DFT results

InGaZnO$_{4}$ (amorphous), In atom (neighbours O at 2.09, 2.14, 2.22, 2.22, 2.37 and 2.42 Å; nearest metal Ga at 3.03 Å; 4.07 Å from the defect) at an O vacancy with one H 2.9 Å away (charge 0; as H on metal; the missing O was bonded to 3 In and 1 Ga; the metals nearest to the vacant site are In at 1.8 Å, In at 2.2 Å, Ga at 2.2 Å, In at 3.4 Å and In at 3.6 Å)
functional: r²SCAN
remark: a learned potential made the glass; it may ionize in a larger cell; this form is never the stable one in HSE06
l = 0 component of the spin population in the atom's PAW augmentation sphere: 0.002 electrons
p-projected spin density integrated over the atomic PAW sphere: 0.001 electrons
d-projected spin population within the atomic PAW sphere: 0.000 electrons